Compound; Case; Method; Remark; Result
In-Ga-Zn oxide (amorphous, 2:3:1 metal atomic ratio); O atom (bonded to 1 In and 2 Ga at 1.86 to 2.12 Å), defect-free, quenched sample 6; r²SCAN with semicore states; "such values missed their lab check; a learned potential made the glass"; ¹⁷O quadrupolar coupling constant C_Q 3.19 MHz
amorphous In-Ga-Zn oxide (In:Ga:Zn = 1:1:2); "O atom (bonded to 2 In, 1 Ga and 1 Zn; 2.81 Å from the defect) at an O vacancy holding one H (charge -1; as H on metal; the missing O was bonded to 1 In, 1 Ga and 1 Zn; nearest metals Ga at 1.7 Å, In at 2.2 Å, Zn at 2.4 Å, Zn at 3.1 Å and Zn at 3.2 Å)"; DFT (r2SCAN); "such values missed their lab check; a learned potential made the glass; it may ionize in a larger cell; metals trap two of the electrons, and in HSE06 such forms are almost never as stable as charge +1"; "¹⁷O quadrupolar coupling constant C_Q -1.75 MHz; η (EFG) 0.69"
In-Ga-Zn oxide (amorphous, 5:1:3 metal atomic ratio); "O atom (bonded to 3 In and 1 Zn; to 4 In and 1 Zn without the defect; 2.68 Å from the defect) at interstitial H (charge -1; as H on metal; nearest metals In at 1.8 Å, In at 2.0 Å, Zn at 2.5 Å, Zn at 2.7 Å and In at 2.9 Å)"; LAK on r²SCAN geometries; "such values missed their lab check; a learned potential made the glass; usually not the lowest form at this charge"; ¹⁷O quadrupolar coupling constant C_Q 3.08 MHz
amorphous InGaO_x (In/Ga = 1/2); "O atom (bonded to 2 In and 2 Ga; 3.36 Å from the defect) at interstitial H (charge +1; as a hydroxyl; nearest metals Ga at 2.4 Å, In at 2.6 Å, In at 2.7 Å, In at 2.9 Å and Ga at 3.1 Å)"; DFT (r2SCAN); "such values missed their lab check; a learned potential made the glass"; "¹⁷O quadrupolar coupling constant C_Q 4.99 MHz; η (EFG) 0.28"
low-density a-InGaZnO₄ (ρ = 5.24 g/cm³); "O atom (bonded to 2 Ga and 1 Zn; 2.90 Å from the defect) at an O vacancy (charge 0; the missing O was bonded to 2 Ga and 1 Zn; nearest metals Ga at 1.3 Å, Ga at 1.5 Å, Zn at 3.1 Å, Ga at 3.9 Å and In at 3.9 Å)"; DFT (r2SCAN); "such values missed their lab check; a learned potential made the glass"; "¹⁷O quadrupolar coupling constant C_Q 4.07 MHz; η (EFG) 0.80"
amorphous InZnO_x (In/Zn = 5/1); "O atom (bonded to 3 In; to 4 In without the defect; 2.83 Å from the defect) at an O vacancy with one H 2.8 Å away (charge -1; as H on metal; the missing O was bonded to 2 In and 1 Zn; the metals nearest to the vacant site are In at 1.8 Å, Zn at 1.9 Å, In at 2.5 Å, Zn at 2.7 Å and In at 3.6 Å)"; HSE06 on r²SCAN geometries; "such values missed their lab check; a learned potential made the glass; it may ionize in a larger cell; metals trap two of the electrons, and in HSE06 such forms are almost never as stable as charge +1"; ¹⁷O quadrupolar coupling constant C_Q 3.64 MHz
amorphous In-Ga-Zn oxide (In:Ga:Zn = 1:3:6); O atom (bonded to 1 In and 2 Zn at 1.90 to 2.11 Å), defect-free, quenched sample 8; r²SCAN with semicore states; "such values missed their lab check; a learned potential made the glass"; ¹⁷O quadrupolar coupling constant C_Q 5.17 MHz
amorphous In-Zn oxide (In:Zn = 1:2); O atom (bonded to 4 Zn at 1.95 to 2.02 Å), defect-free, quenched sample 3; r²SCAN with semicore states; "such values missed their lab check; a learned potential made the glass"; ¹⁷O quadrupolar coupling constant C_Q 2.57 MHz
amorphous GaZnO_x (Ga/Zn = 1/2); "O atom (of a hydroxyl; neighbours Ga at 1.94 Å (which has 3 O), Zn at 2.10 Å (4 O), Zn at 2.12 Å (4 O); H at 0.981 Å; 0.98 Å from the defect) at interstitial H (charge -1; as a hydroxyl; nearest metals Zn at 2.4 Å, Zn at 2.5 Å, Ga at 2.6 Å, Zn at 2.7 Å and Ga at 3.2 Å)"; LAK on r²SCAN geometries; "such values missed their lab check; a learned potential made the glass; the structure isn't a minimum in HSE06; metals trap two of the electrons, and in HSE06 such forms are almost never as stable as charge +1; includes a lasting rearrangement of the glass"; "¹⁷O quadrupolar coupling constant C_Q -5.99 MHz; η (EFG) 0.47"
In-Ga-Zn oxide (amorphous, 2:1:2 metal atomic ratio); O atom (bonded to 1 In, 1 Ga and 2 Zn at 1.82 to 2.11 Å), defect-free, quenched sample 5; LAK on r²SCAN geometries; "such values missed their lab check; a learned potential made the glass"; ¹⁷O quadrupolar coupling constant C_Q -2.74 MHz
glassy Ga₂O₃; O atom (bonded to 3 Ga at 1.83 to 2.09 Å), defect-free, quenched sample 8; LAK on r²SCAN geometries; "such values missed their lab check; a learned potential made the glass"; ¹⁷O quadrupolar coupling constant C_Q 5.61 MHz
amorphous InGaO_x (In/Ga = 1/5); "O atom (of a hydroxyl; neighbours Ga at 1.83 Å (which has 4 O); H at 0.983 Å; 0.98 Å from the defect) at interstitial H (charge -1; as a hydroxyl; nearest metals Ga at 2.3 Å, Ga at 2.5 Å, Ga at 2.6 Å, Ga at 2.7 Å and Ga at 2.7 Å)"; HSE06 on r²SCAN geometries; "such values missed their lab check; a learned potential made the glass; metals trap two of the electrons, and in HSE06 such forms are almost never as stable as charge +1; includes a lasting rearrangement of the glass; the sign means little, as η is near 1"; "¹⁷O quadrupolar coupling constant C_Q 5.74 MHz; η (EFG) 0.98"
amorphous Ga-Zn oxide (Ga:Zn = 2:1); O atom (bonded to 2 Ga and 1 Zn at 1.83 to 1.94 Å), defect-free, quenched sample 6; r²SCAN with semicore states; "such values missed their lab check; a learned potential made the glass"; ¹⁷O quadrupolar coupling constant C_Q 5.65 MHz
glassy In₂O₃; "O atom (bonded to 4 In; 3.30 Å from the defect) at an O vacancy holding one H (charge +1; as H on metal; the missing O was bonded to 4 In; nearest metals In at 2.0 Å, In at 2.4 Å, In at 2.5 Å, In at 2.6 Å and In at 3.4 Å)"; DFT (r2SCAN); "such values missed their lab check; a learned potential made the glass"; "¹⁷O quadrupolar coupling constant C_Q -1.45 MHz; η (EFG) 0.32"
In-Ga-Zn oxide (amorphous, 3:1:1 metal atomic ratio); "O atom (bonded to 1 In and 2 Ga; 2.97 Å from the defect) at interstitial H (charge -1; as H on metal; nearest metals In at 1.9 Å, In at 1.9 Å, Ga at 3.2 Å, Ga at 3.3 Å and Ga at 3.3 Å)"; LAK on r²SCAN geometries; "such values missed their lab check; a learned potential made the glass; usually not the lowest form at this charge"; ¹⁷O quadrupolar coupling constant C_Q 4.10 MHz
amorphous GaZnO_x (Ga/Zn = 1/5); "O atom (bonded to 1 Ga and 3 Zn; 3.87 Å from the defect) at an O vacancy with one H 2.8 Å away (charge -1; as H on metal; the missing O was bonded to 1 Ga and 2 Zn; the metals nearest to the vacant site are Zn at 1.5 Å, Ga at 1.6 Å, Zn at 1.9 Å, Zn at 3.2 Å and Zn at 3.5 Å)"; HSE06 on r²SCAN geometries; "such values missed their lab check; a learned potential made the glass; metals trap two of the electrons, and in HSE06 such forms are almost never as stable as charge +1"; ¹⁷O quadrupolar coupling constant C_Q 2.77 MHz